Computed values

rubidium gold bromide (Rb4Au3Br) (No. 123) was studied in G0W0 with the Bethe-Salpeter equation (from r2SCAN) (remark: estimated for the indirect exciton, with the direct one at 3.12 eV), where its calculated optical gap by G0W0 and the Bethe-Salpeter equation equals 1.79 eV.
Within r2SCAN+U, palladium chromium fluoride (PdCr2F8) (No. 2) is found to have a formation energy of -2.6 eV per atom.
hafnium zirconium oxide (HfZr3O8) (No. 1) was studied in r2SCAN, where its electronic permittivity by r2SCAN equals 4.96.
lithium platinum silicide (Li2PtSi) (No. 216) (spin-orbit: if heavy) was studied in the bands' velocities (r2SCAN, with PBEsol's spin-orbit correction), where its plasma energy in r2SCAN, with any correction for spin-orbit coupling equals 7.46 eV.
BeSiO3 (Aem2) (temperature: 300, grain: 20) was studied in Boltzmann equation in the hybrid HSE06, where its mean lattice thermal conductivity at 300 K by the Boltzmann equation in HSE06 equals 35.07 W/(m K), its lattice thermal conductivity in its worst direction at 300 K by the Boltzmann equation in HSE06 equals 26.23 W/(m K), its ratio of the best direction's lattice thermal conductivity to the worst's at 300 K by the Boltzmann equation in HSE06 equals 1.66, its mean width of the phonons, as a share of their frequency, at 300 K by the Boltzmann equation in HSE06 equals 0.84 %, its share of the lattice thermal conductivity that is tunnelling between modes at 300 K by the Boltzmann equation in HSE06 equals 0.89 % and its mean lattice thermal conductivity in HSE06 at 300 K in grains of 20 nm equals 9.4 W/(m K).
Th(TeO3)2 (No. 14) was studied in G0W0 with spin-orbit coupling, where its calculated band gap equals 5.2 eV.
LiBe2AlS4 (Pna21) was studied in r2SCAN, where its net magnetic moment equals 0.0 μB per atom.
Within r2SCAN+rVV10, Ra4Ba4PtHf7O24 (No. 164) is found to have a density of 9.13 g/cm³, an energy above competing phases of 15 meV/atom and a cohesive energy of 6.86 eV/atom.
Within r2SCAN, Sc6N5 (C2/m) is found to have a density of 4.09 g/cm³, an energy above competing phases of -18 meV/atom, a cohesive energy of 6.37 eV/atom and a states at Fermi level of 0.20 per eV per atom.
scandium carbide (Sc4C3) (No. 220) was studied in strained cells' levels (r2SCAN, without spin-orbit coupling), where its holes' deformation potential equals 0.4 eV.
vanadium selenide (VSe) (No. 194) was studied in r2SCAN, where its formation energy equals -1.1 eV per atom.
Within r2SCAN, lithium tantalum nitride (LiTa2N3) (No. 193) is found to have a volume of 10 Å³ per atom.